DFT results

GeSiC (P3m1) (-2% [0001] uniaxial strain) was studied in HSE06, where its D(E) averaged from about 0.2 eV below to about 0.2 eV above E<sub>F</sub> equals 0.138 states/eV per atom and its uniaxial tensile stress (negative in compression) equals -6.650 GPa.
ordered Hf<sub>3</sub>Te<sub>0.5</sub>Se<sub>1.5</sub> (Amm2) (under biaxial strain of +0.5% in the (001) plane) was studied in r2SCAN+D3(BJ), where its D(E) averaged from about 0.2 eV below to about 0.2 eV above E<sub>F</sub> equals 0.326 states/eV per atom, its ΔE vs. the undeformed cell equals 0.890 meV per atom and its mean in-plane stress σ<sub>∥</sub> (positive = tensile) equals 1.270 GPa.
Within WC, MgCo<sub>2</sub>Al<sub>3</sub> (P4/mmm) (constrained to the MgRu<sub>2</sub>Al<sub>3</sub> lattice) is found to have a D(E) averaged from about 0.2 eV below to about 0.2 eV above E<sub>F</sub> of 0.430 states/eV per atom, a spin polarization near the Fermi level of -3.64 % and a largest atomic spin magnetic moment of 0.622 μB.
MgTiPd<sub>2</sub> (Fm-3m) was studied in r2SCAN, where its D(E) averaged from about 0.2 eV below to about 0.2 eV above E<sub>F</sub> equals 0.763 states/eV per atom, its average v<sub>F</sub> equals 4.227 10⁵ m/s, its orientationally averaged unscreened plasma frequency equals 4.919 eV and its ⟨ρλ⟩ (orientational average) equals 9.036 10⁻¹⁶ Ω m².
ZrHfMo (P3m1) was studied in WC, where its D(E) averaged from about 0.2 eV below to about 0.2 eV above E<sub>F</sub> equals 1.006 states/eV per atom.
AlB<sub>3</sub>P<sub>2</sub>As<sub>2</sub> (P3m1) (+2% biaxial (0001) strain at constant perpendicular cell length) was studied in WC+SOC, where its D(E) averaged from about 0.2 eV below to about 0.2 eV above E<sub>F</sub> equals 0.103 states/eV per atom.
Within r2SCAN, Cs2NaZnF6 (Fm-3m) (remark: doubtful: the average over energy may be far from the value at the Fermi level itself, and can even change the other way) is found to have a D(E) averaged from about 0.2 eV below to about 0.2 eV above E<sub>F</sub> of 0.909 states/eV per atom.
Within LDA, BaIn<sub>2</sub> (Imma) is found to have a D(E) averaged from about 0.2 eV below to about 0.2 eV above E<sub>F</sub> of 0.240 states/eV per atom.